DFT results

YbPtZnGa (Pnma) by r2SCAN -> net moment 0.00 μB per atom
SrSnAs$_{2}$ (Fdd2) by r2SCANh -> net moment 0.00 μB per atom
BaRhPdInPb (P4/nmm) by r2SCAN -> net moment 0.00 μB per atom
Hf$_{2}$ZrN (P6$_{3}$/mmc) by r2SCAN -> net moment 0.00 μB per atom
CdAl$_{3}$Sb$_{3}$Te (Pmm2) by r2SCAN -> net moment 0.00 μB per atom
CsNbN$_{2}$ (I-42d) by r2SCAN -> net moment 0.00 μB per atom
ScHf$_{2}$N (P3m1) by r2SCAN -> net moment 0.00 μB per atom
VRu$_{3}$ (P6$_{3}$/mmc) by r2SCAN -> net moment 0.08 μB per atom
Ti2Os4AlSb (P4/mmm) by r2SCAN -> net moment 0.00 μB per atom
UFe2SiC (No. 63) by r2SCAN -> net moment 0.00 μB per atom
La2Th3Ge5 (R-3m) by r2SCAN -> net moment 0.00 μB per atom
Mg$_{11}$CdZn$_{12}$O$_{24}$ (Pm) by r2SCAN+rVV10 -> net moment 0.00 μB per atom
La2Ga3 (Cmcm) by r2SCAN -> net moment 0.00 μB per atom
VO2 (P21/c) by r2SCAN+rVV10 -> net moment 0.33 μB per atom
Fe$_{2}$CoNiP$_{8}$ (P1) by r2SCAN (remark: the magnetic order is undecided) -> net moment 0.08 μB per atom
NbVO$_{5}$ (Pnma) by r2SCAN+rVV10 -> net moment 0.00 μB per atom
BaCeTiN3 (P21/c) by r2SCANh (remark: the magnetic order is undecided) -> net moment 0.17 μB per atom
In2Ta3S6 (P-62m) by r2SCAN -> net moment 0.00 μB per atom
LiMgVO$_{4}$ (I-4) by PBE0 -> net moment 0.00 μB per atom
Zr$_{2}$N$_{2}$Po (P2$_{1}$/m) by r2SCAN -> net moment 0.00 μB per atom
Ga$_{8}$SbAs$_{7}$ (R3m) by r2SCAN -> net moment 0.00 μB per atom
TiV$_{2}$AlB$_{4}$ (P6$_{3}$/mmc) by PBEsol -> net moment 0.00 μB per atom
CrB$_{2}$ (Pmmn) by r2SCAN -> net moment 0.00 μB per atom
La$_{16}$RuBi$_{11}$Te$_{4}$ (I4/mmm) by r2SCAN+rVV10 (remark: the magnetic order is undecided) -> net moment 0.03 μB per atom
eta-MgZn$_{2}$ by r2SCAN -> net moment 0.00 μB per atom
Cs$_{2}$Th$_{2}$As$_{3}$ (R-3m) by r2SCAN+rVV10 -> net moment 0.00 μB per atom
Gd$_{7}$AlNbV$_{7}$O$_{32}$ (Cm) by HSE06 (remark: the magnetic order is undecided) -> net moment 0.15 μB per atom
AlCl2 (Pnna) by r2SCAN+rVV10 -> net moment 0.00 μB per atom
Ni$_{3}$CoO$_{6}$ (P-1) by r2SCAN -> net moment 0.30 μB per atom
Ti$_{3}$O$_{4}$ (P-1) by r2SCAN+U -> net moment 0.00 μB per atom
LaY$_{7}$O$_{12}$ (C2/c) by HSE06 -> net moment 0.00 μB per atom
W$_{35}$C$_{37}$ (Cm) by r2SCAN -> net moment 0.00 μB per atom